Calculated properties

r2SCAN run on Zr3CuTe6 in P21/m finished: E_f = -0.92 eV per atom